compound & space group & case & functional & atomic volume [Å^3/atom] \\
\hline
HfSnSe2Te2 & P-3m1 & -3.6% uniaxial strain along [0001] & rev-vdW-DF2 & 28.2 \\
tetragonal ZnCoRhTa & I$\bar{4}$m2 & under 20 GPa pressure & PET-MAD-S 1.6 (machine-learned potential) & 12.6 \\
tetragonal PtTa & P4/nmm & -1.5% biaxial strain parallel to (100) & MS-B86bl & 16.3 \\
tetragonal NOIF$_4$ & I4cm & under 3 GPa pressure & r2SCAN+D3(BJ) & 14.3 \\
monoclinic InWO$_4$ & P2$_1$/c & - & r2SCAN meta-GGA & 12.1 \\
AlVO4 & F-43m & - & PBEsol+U & 21.5 \\
monoclinic indium(II) selenide & C2/m & - & rev-vdW-DF2 & 26.9 \\
orthorhombic Zn$_3$S$_2$Te & Imm2 & - & PET-OMAD-S (machine-learned potential) & 21.8 \\